Within PET-MAD-S 1.6 (machine-learned potential), quartz (SiO2) in P3221 is found to have a relative energy E_rel (reference: C2/c structure) of -8.55 meV/atom. post-perovskite MgGeO3 in Cmcm was studied in rigid-ion Morse (force field), where its relative energy E_rel (reference: C2/c structure) equals 72.09 meV/atom. Hf2N2O in P21/m was studied in MACE-MPA-0 (machine-learned potential), where its relative energy E_rel (reference: C2/c structure) equals 28.37 meV/atom. Within DFT-PBEsol, α-quartz GeO2 in P3221 is found to have a relative energy E_rel (reference: C2/c structure) of -37.79 meV/atom.